Within rev-vdW-DF2, SiCl₃I on the Si-terminated (111) surface of CoSi₂ is found to have a longest Cl-Si bond length within the adsorbate of 2.05 Å and a Si-I bond length within the adsorbate of 2.44 Å. Within rev-vdW-DF2, SiCl₄ on the Si-terminated (101̄2) surface of NbSi₂ is found to have a longest Cl-Si bond length within the adsorbate of 2.04 Å. SiCl₄(ads) on PtSi(011) (b < a < c setting) with outermost Si layer was studied in rev-vdW-DF2, where its longest Cl-Si bond length within the adsorbate equals 2.04 Å. SiH2Cl2 adsorbed on Co/Si-terminated CoSi(100) precovered with 8.5 Cl per nm² (1.17 nm² cell) was studied in rev-vdW-DF2 (remark: the surface itself rearranges; it may split as it lands), where its longest Cl-Si bond length within the adsorbate equals 2.06 Å and its Si-H bond length within the adsorbate equals 1.48 Å. Within rev-vdW-DF2, SiHCl₃* on the Si-terminated hexagonal MoSi₂(101̄1) surface is found to have a longest Cl-Si bond length within the adsorbate of 2.05 Å and a Si-H bond length within the adsorbate of 1.48 Å.